DFT results

formula	space group	functional	result	expt.
Cu3(PO4)2	P-1	Boltzmann equation in r²SCAN+U	κ_C/(κ_P + κ_C) at T = 300 K (r2SCAN+U phonon BTE) 6.29 %; mean relative phonon linewidth at 300 K (BTE, r2SCAN+U) 2.25 %	-
La3Au3Bi4	I-43d	r²SCAN+rVV10	net magnetization 0.0 μ_B/atom	-
orthorhombic InScSe3	#36	r²SCAN+rVV10	largest principal value of the r2SCAN BTE lattice thermal conductivity tensor at 300 K 6.19 W/(m·K)	-
hexagonal Ga2Ni3Zr	#191	r²SCAN	second-highest principal plasma energy divided by the highest 0.38; solar absorptance of a flat surface 41 %; luminous transmittance in daylight (200 nm film) 0.00 %; LSPR quality factor −ε′/ε″ (λ = 555 nm) 0.00; spectral reflectance at 555 nm 49 %; polarised reflectance contrast ΔR at 555 nm 2 points	-
tiemannite (mercury selenide)	-	r²SCAN+rVV10	volumetric mass density 8.00 g/cm³; energy relative to competing phases 24 meV atom⁻¹; cohesive energy (E_coh) 1.95 eV per atom; N(E_F) 0.007 per eV per atom	density 8.266 g/cm³ (tiemannite), cohesive energy 344 kJ/mol (heats of formation)
tetragonal O3Sc10Tl4(001)	#139	r²SCAN	surface energy per unit area 0.8 J m-2	-
NiSbO4	Cmmm	r²SCAN, for the best-conducting or the mean polarisation	lowest plasmon energy ħω_p (highest-conductivity or averaged polarization) 1.69 eV	-
hexagonal Cu3In	#194	r²SCAN, from the Fermi surface	⟨ω_p⟩ 8.10 eV	-